DFT results

compound & system & method & remark & result \\
\hline
hydroxylated monoclinic HfO2(-111), with 2.3 terminal OH and 2.3 bridging OH per nm² & C atom (bonded to 2 H and O, and to O of the surface) of intact adsorbed HCHO, coverage 0.76 per nm² & PBEsol ΔSCF on r²SCAN+rVV10 geometries & not checked against measurements; a bond of the surface opens & core-level C 1s binding-energy shift (relative to C bonded to 2 H and O in gaseous HCHO) -2.25 eV \\
(2×2)-O/Ru(0001) (0.25 ML, hcp hollow) & C atom (bonded to H and 2 C; one of 5 alike) of intact adsorbed PhSH, surface coverage 0.99 nm⁻² & r²SCAN ΔSCF on r²SCAN+rVV10 geometries & not checked against measurements; at best metastable, as a reacted form is lower & core-level C 1s binding-energy shift (relative to C bonded to H and 2 C in gaseous PhSH, a mean over 5 such atoms, after adding the adsorbate-free surface's work function) -0.68 eV; initial-state part of the C 1s shift (relative to C bonded to H and 2 C in gaseous PhSH, a mean over 5 such atoms, after adding the adsorbate-free surface's work function) 1.03 eV; final-state (screening) part of the C 1s shift (relative to C bonded to H and 2 C in gaseous PhSH, a mean over 5 such atoms, after adding the adsorbate-free surface's work function) -1.71 eV \\